Calculated properties

Stillinger-Weber (force field) predicts that Cd$_2$HgSeTe$_2$ (No. 44) has a compression modulus of 46 GPa.
DFT-PBEsol gives Ta$_2$AuAl (No. 123) a compression modulus of 190 GPa.
MACE-MPA-0 (machine-learned potential) gives Y2OH4 (R-3m) a compression modulus of 108 GPa.
DFT-PBEsol gives Cd$_3$Zn$_5$S$_6$Se$_2$ (No. 156) a compression modulus of 67 GPa.
DFT-PBEsol gives Mg$_2$YSbO$_6$ (No. 148) a compression modulus of 141 GPa.
DFT-HSE06 gives Hg4LaCd (P4/mmm) a compression modulus of 43 GPa.
DFT-PBEsol predicts that CsNaCdTe$_2$ (No. 119) has a compression modulus of 18 GPa.
EAM (force field) gives W$_7$Ag (No. 12) a compression modulus of 256 GPa.
DFT-HSE06 gives La$_2$AuCuGe$_2$ (No. 187) a compression modulus of 83 GPa.
PET-OMat-S (machine-learned potential) gives TiNbGaAl (No. 47) a compression modulus of 132 GPa.
DFT-PBEsol gives Sr$_2$ZrTiO$_6$ (No. 6) a compression modulus of 77 GPa.
DFT-PBEsol predicts that Mg$_6$SnS$_8$ (No. 225) has a compression modulus of 65 GPa.